Calculated properties

1. amorphous HfO₂ surface at a coverage of 6.7 OH per nm², surface Hf atom (bonded to 6 O, and to F of the adsorbate; 3.0 Å below the adsorbate-free surface's top heavy atom) beside reacted HF (split into F (on Hf) and H (on O)), surface concentration Γ = 0.84 nm⁻²: PBEsol ΔSCF on r2SCAN+rVV10 geometries (remark: its lab check passed, but had no case like this; one small patch, and a learned potential made the glass; other products may be lower; less sure for a transition metal in a compound) ΔBE(Hf 4f7/2) vs. the substrate peak 0.56 eV